First-principles data

Within r2SCAN meta-GGA, Ti$_3$CrIr$_2$ in Cmmm, No. 65 is found to have a mean Bader effective charge Q$_B$ of Ti of 1.38 e, a mean Bader effective charge Q$_B$ of Cr of -0.48 e and a mean Bader effective charge Q$_B$ of Ir of -1.82 e. Within r2SCAN+rVV10, Sc3PoI7 in P3m1 is found to have a mean Bader effective charge Q$_B$ of Sc of 1.75 e, a mean Bader effective charge Q$_B$ of Po of -0.88 e and a mean Bader effective charge Q$_B$ of I of -0.62 e. Within r2SCAN meta-GGA, Zr3NbPd12 in P4/mmm is found to have a mean Bader effective charge Q$_B$ of Zr of 1.81 e, a mean Bader effective charge Q$_B$ of Nb of 1.38 e and a mean Bader effective charge Q$_B$ of Pd of -0.57 e. Within r2SCAN meta-GGA, Y$_2$PdPtGa$_4$ in Amm2, No. 38 is found to have a mean Bader effective charge Q$_B$ of Y of 1.70 e, a mean Bader effective charge Q$_B$ of Pd of -1.20 e, a mean Bader effective charge Q$_B$ of Pt of -1.65 e and a mean Bader effective charge Q$_B$ of Ga of -0.14 e. Within r2SCAN meta-GGA, SmAgAs2 in Pnma is found to have a mean Bader effective charge Q$_B$ of Sm of 1.66 e, a mean Bader effective charge Q$_B$ of Ag of 0.01 e and a mean Bader effective charge Q$_B$ of As of -0.83 e. Within r2SCAN+rVV10, BaSnTe$_2$F in P4/nmm, No. 129 is found to have a mean Bader effective charge Q$_B$ of Ba of 1.55 e, a mean Bader effective charge Q$_B$ of Sn of 0.76 e, a mean Bader effective charge Q$_B$ of Te of -0.73 e and a mean Bader effective charge Q$_B$ of F of -0.86 e. Within r2SCAN meta-GGA, BaLaPt$_2$Zn$_2$ in P-3m1, No. 164 is found to have a mean Bader effective charge Q$_B$ of Ba of 1.27 e, a mean Bader effective charge Q$_B$ of La of 1.59 e, a mean Bader effective charge Q$_B$ of Pt of -1.45 e and a mean Bader effective charge Q$_B$ of Zn of 0.02 e. Within r2SCAN+rVV10, CsRbPaBr$_6$ in P-31c, No. 163 is found to have a mean Bader effective charge Q$_B$ of Cs of 0.87 e, a mean Bader effective charge Q$_B$ of Rb of 0.87 e, a mean Bader effective charge Q$_B$ of Pa of 2.33 e and a mean Bader effective charge Q$_B$ of Br of -0.68 e. Within r2SCAN+rVV10, Au$_2$SnBi in Pmmn, No. 59 is found to have a mean Bader effective charge Q$_B$ of Au of -0.61 e, a mean Bader effective charge Q$_B$ of Sn of 0.74 e and a mean Bader effective charge Q$_B$ of Bi of 0.48 e. ScZr$_4$Zn$_5$ in P4/mmm, No. 123 was studied in r2SCAN meta-GGA, where its mean Bader effective charge Q$_B$ of Sc equals 1.43 e, its mean Bader effective charge Q$_B$ of Zr equals 1.09 e and its mean Bader effective charge Q$_B$ of Zn equals -1.16 e. Within r2SCAN+rVV10, Ba$_4$N$_2$F in R-3m, No. 166 is found to have a mean Bader effective charge Q$_B$ of Ba of 1.14 e, a mean Bader effective charge Q$_B$ of N of -1.83 e and a mean Bader effective charge Q$_B$ of F of -0.90 e. Within r2SCAN+rVV10, In$_4$Sn$_2$Bi$_5$ in C2/m, No. 12 is found to have a mean Bader effective charge Q$_B$ of In of 0.25 e, a mean Bader effective charge Q$_B$ of Sn of 0.03 e and a mean Bader effective charge Q$_B$ of Bi of -0.21 e. LuRh$_4$B$_4$ in I4$_1$/acd, No. 142 was studied in r2SCAN meta-GGA, where its mean Bader effective charge Q$_B$ of Lu equals 1.82 e, its mean Bader effective charge Q$_B$ of Rh equals -0.35 e and its mean Bader effective charge Q$_B$ of B equals -0.11 e. Pt$_3$Ag$_2$ in P-3m1, No. 164 was studied in r2SCAN meta-GGA, where its mean Bader effective charge Q$_B$ of Pt equals -0.15 e and its mean Bader effective charge Q$_B$ of Ag equals 0.23 e. Within r2SCAN+rVV10, Tl2CdI2Cl2 in I4/mmm is found to have a mean Bader effective charge Q$_B$ of Tl of 0.70 e, a mean Bader effective charge Q$_B$ of Cd of 1.12 e, a mean Bader effective charge Q$_B$ of I of -0.57 e and a mean Bader effective charge Q$_B$ of Cl of -0.69 e. Within r2SCAN meta-GGA, Ba$_2$Mg$_3$In in R-3m, No. 166 is found to have a mean Bader effective charge Q$_B$ of Ba of 0.97 e, a mean Bader effective charge Q$_B$ of Mg of -0.01 e and a mean Bader effective charge Q$_B$ of In of -1.93 e.